compound	symmetry	method	BR (300 K, PBEsol) [GPa]
Sc3BiAs	Pnma	PBEsol, Reuss's bound at 300 K	76.4